Simulation summary

Q: What does r²SCAN+rVV10 give for C12H13NO4 (P-1)?
A: The electron density-of-states effective mass is 2.5 m₀, the effective density of states in the conduction band at 300 K is 1e+20 cm⁻³, the energy difference between the first and second conduction bands is 0.17 eV, the hole effective mass m_h* is 3.7 m₀, the hole density-of-states effective mass is 5.5 m₀ and the valence band effective density of states N_v at 300 K is 3.2e+20 cm⁻³.

Task: estimate the r2SCAN result for ordered CaPt2Ga0.5Al1.5 (P-4m2).
Answer: d_NN(Pt–Al) 2.45 Å, d_NN(Pt–Ga) 2.54 Å and d_NN(Ca–Pt) 3.27 Å